DFT results

We ran r2SCAN on Ba4Sb3AsO14 (space group C2/m) and found that its mass density is 6.375 g cm⁻³, its average nearest-neighbor distance ⟨d$_{NN}$⟩ is 2.049 angstrom, its unit-cell edge length a is 13.05 angstrom, its unit-cell edge length b is 7.627 angstrom, its cell length c is 7.895 angstrom and its angle between the a and c axes of the conventional cell is 126.4 °.
We ran r2SCAN on Ag$_{2}$Co$_{3}$Ni$_{3}$ (space group P3m1) and found that its mass density is 9.520 g cm⁻³, its average nearest-neighbor distance ⟨d$_{NN}$⟩ is 2.482 angstrom, its unit-cell edge length a is 2.601 angstrom, its cell length c is 16.92 angstrom and its mean Ni-site bond distance (CN = 12) is 2.579 angstrom.
We ran r2SCAN on AsRhS (space group P2$_{1}$3) and found that its mass density is 7.119 g cm⁻³, its average nearest-neighbor distance ⟨d$_{NN}$⟩ is 2.337 angstrom, its unit-cell edge length a is 5.807 angstrom and its mean S-site bond distance (CN = 4) is 2.388 angstrom. Experimentally, AsRhS (pyrite type, Pa-3) has a density of 7.22 g/cm³ (298 K, X-ray density).
We ran r2SCAN on C$_{6}$NbTi$_{5}$ (space group P$\bar{3}$m1) and found that its mass density is 5.414 g cm⁻³, its average nearest-neighbor distance ⟨d$_{NN}$⟩ is 2.171 angstrom, its unit-cell edge length a is 3.083 angstrom, its cell length c is 15.07 angstrom and its mean Nb-site bond distance (CN = 6) is 2.207 angstrom.